First-principles data

Task: estimate the LDA result for Mg4O5Zn in Immm, No. 71.
Answer: volume 9.1 Å³/atom

Task: estimate the GGA-PBEsol result for C2SiTa in P6_3mc, No. 186 (applied [1-100]–[11-20] shear of +1.8%).
Answer: avg. NN distance rNN 1.951 Å, d_min(C–first shell) 1.916 Å and longest C–X distance (X = first-shell neighbor) 2.153 Å

Q: What does LDA give for AgAuBa2Bi2 in P-6m2, No. 187 (under uniaxial strain of -3% in the [0001] direction, other dimensions fixed) (remark: without LO-TO splitting)?
A: The highest optical phonon frequency at Γ is 141 1/cm.

Q: What does HSE06@PBE give for BrFNa2 in R-3m, No. 166 (lattice parameters set to Na2FCl values)?
A: The calculated minimum direct band gap is 4.327 eV.

Task: estimate the SevenNet-0+D3(BJ) (machine-learned potential) result for Ga7InSSe7 in P3m1, No. 156 ([11-20] axis strained uniaxially by -1%).
Answer: energy difference ΔE with respect to the unstrained lattice 0.553 meV per atom and axial stress under uniaxial loading (tensile positive) -0.703 GPa

Q: What does GGA-PBEsol give for Al4AsPSb2 in Pmm2, No. 25 (4 GPa)?
A: The frequency of the lowest Γ-point optical mode (negative values denote imaginary frequencies) is 55.02 1/cm.

Q: What does GFN1-xTB (tight binding) give for CGe2Si in P-6m2, No. 187 (0.5 GPa) (remark: without LO-TO splitting)?
A: The highest optical phonon frequency at Γ is 554 1/cm.

Task: estimate the MACE-MPA-0+D3(BJ) (machine-learned potential) result for MgBiSbSe4 in C2/m (-1% uniaxial strain along [100]).
Answer: energy difference ΔE with respect to the unstrained lattice 0.348 meV per atom and axial stress under uniaxial loading (tensile positive) -0.432 GPa

Q: What does SevenNet-0 (machine-learned potential) give for Nb2O6Ti in P-3m1, No. 164?
A: The volume is 10.2 Å³/atom.

Q: What does PET-OMAD-S+D3(BJ) (machine-learned potential) give for Mo3S8W in P-6m2, No. 187 (+1% (0001) biaxial strain)?
A: The energy difference ΔE with respect to the unstrained lattice is 3.067 meV per atom and the mean in-plane stress (negative in compression) is 2.957 GPa.

Q: What does GGA-PBEsol give for GaHgO6Sn2 in R3, No. 146 (+2% (0001) biaxial strain)?
A: The volume is 12.6 Å³/atom.

Q: What does HSE06@PBE give for HfO6Sr2Zr in P4/mmm, No. 123?
A: The calculated Eg is 5.39 eV.

Q: What does PET-OMat-S (machine-learned potential) give for ZrHfO4 in P-4m2 (-1% biaxial strain in the (001) plane)?
A: The energy difference ΔE with respect to the unstrained lattice is 3.986 meV per atom and the mean in-plane stress (negative in compression) is -5.666 GPa.

Q: What does GGA-PBE give for Ir3MnN in Pm-3m, No. 221 (remark: not the ground state)?
A: The calculated Eg is 0.00 eV.

Q: What does PBE+D3(BJ) give for WMo2VS8 in P3m1 (+2% uniaxial strain along [11-20])?
A: The near-Fermi-level density of states (DOS, window half-width ≈ 0.4 eV) is 0.154 states/eV per atom, the spin polarization P close to the Fermi level is -24.13 %, the largest atomic spin magnetic moment is 0.712 μ_B, the energy difference ΔE with respect to the unstrained lattice is 4.084 meV per atom and the axial stress under uniaxial loading (tensile positive) is 3.905 GPa.

Q: What does PET-OMat-S (machine-learned potential) give for CdHgO4Zn2 in P3m1, No. 156?
A: The frequency of the lowest Γ-point optical mode (negative values denote imaginary frequencies) is 25.58 1/cm.